{"formula": "Sc3Zr3MnSb2", "sg": "P-62m, No. 189", "xc": "r2SCAN", "magnetic moment on the scandium atom [Bohr magnetons]": -0.23, "magnetic moment on the zirconium atom [Bohr magnetons]": -0.17, "magnetic moment on the manganese atom [Bohr magnetons]": 3.27}
{"formula": "La4NiFe3O12", "sg": "P-1, No. 2", "xc": "r2SCAN+U", "plasma frequency [eV]": 0.95, "r.m.s. Fermi speed [×10⁵ m/s]": 2.38, "electrical resistivity times electron MFP [×10⁻¹⁶ Ω m²]": 150, "plasma frequency along the direction where it is lowest [eV]": 0.85, "largest principal plasma frequency [eV]": 1.05, "ρλ product along the best axis [×10⁻¹⁶ Ω m²]": 141}
{"formula": "La3SbO7", "sg": "Cmcm, No. 63", "xc": "r2SCAN", "average volume of lanthanum atoms by Bader partitioning [Å^3]": 18.4, "average volume of antimony atoms by Bader partitioning [Å^3]": 9.1, "average volume of oxygen atoms by Bader partitioning [Å^3]": 14.4}
{"formula": "Ba2Cu3AmO6", "sg": "P4/mmm, No. 123", "xc": "r2SCAN", "atomic volume [Å^3/atom]": 15}
{"formula": "BaCo(SeO4)2", "sg": "R-3, No. 148", "xc": "r2SCAN+U shifted to the HSE06 gap", "n(0)": 1.82, "ion-clamped dielectric constant": 3.32, "n(589 nm)": 1.85, "double refraction at long wavelengths": 0.056, "optical anisotropy Δn (589 nm)": 0.060, "Abbe number": 42}
{"formula": "Cs7SbH2Br2", "sg": "Imm2, No. 44", "xc": "HSE06", "calculated band gap [eV]": 1.3}
{"formula": "Ba2Zn3Bi4", "sg": "Cmce, No. 64", "xc": "r2SCAN+rVV10", "plasma frequency [eV]": 2.86, "r.m.s. Fermi speed [×10⁵ m/s]": 5.35, "electrical resistivity times electron MFP [×10⁻¹⁶ Ω m²]": 39.1, "plasma frequency along the direction where it is lowest [eV]": 1.21, "largest principal plasma frequency [eV]": 4.44, "ρλ product along the best axis [×10⁻¹⁶ Ω m²]": 19.3}
{"formula": "TaNbNi2B2", "sg": "Amm2, No. 38", "xc": "r2SCAN", "boron 2p occupation number per atom": 2.6, "centroid of the occupied B 2p PDOS (EF = 0) [eV]": -4.86}
{"formula": "La2IrZn3Ga4", "sg": "P-4m2, No. 115", "xc": "r2SCAN", "width of the photon-energy range with hyperbolic dispersion [eV]": 0.00, "average interband contribution to Im(ε) in the 800–2500 nm range": 34}
{"formula": "ScMg5", "sg": "Cmmm, No. 65", "xc": "r2SCAN", "unscreened Drude plasma energy [eV]": 5.21, "minimum unscreened plasma energy over polarizations [eV]": 4.80, "lowest volume plasmon energy Ep [eV]": 11.21, "−ε′/ε″ (633 nm)": 0.55, "solar absorptance of an opaque sample [%]": 28, "daylight transmittance of a 10 nm film [%]": 22}
{"formula": "Lu2ZrO5", "sg": "Cmcm, No. 63", "xc": "r2SCAN", "modulus of rigidity (G) [GPa]": 57.4, "E-modulus [GPa]": 154, "negative ratio of transverse to axial strain": 0.34, "density [g/cm^3]": 7.24, "bulk modulus under hydrostatic loading [GPa]": 159, "A^U": 1.5}
{"formula": "MgPt2Zn3", "sg": "P6/mmm, No. 191", "xc": "r2SCAN", "calculated fundamental gap including spin–orbit effects [eV]": 0.00}
{"formula": "Ba2Al2Bi3", "sg": "C2/m", "xc": "r2SCAN+rVV10", "average volume of barium atoms by Bader partitioning [Å^3]": 30.2, "average volume of aluminum atoms by Bader partitioning [Å^3]": 18.6, "average volume of bismuth atoms by Bader partitioning [Å^3]": 49.0}
{"formula": "La8As3NS3", "sg": "R-3m, No. 166", "xc": "r2SCAN+rVV10", "magnetic polarization J [T]": 0.035, "electron spin polarisation at εF [%]": -14}
{"formula": "γ-Ir2Zn11", "xc": "r2SCAN", "Re(ε) at 633 nm": 8.5, "ε″(633 nm)": 30}
{"formula": "InVF3", "sg": "Pm-3m, No. 221", "xc": "HSE06", "calculated smallest valence-to-conduction band separation at the same k-point [eV]": 2.28}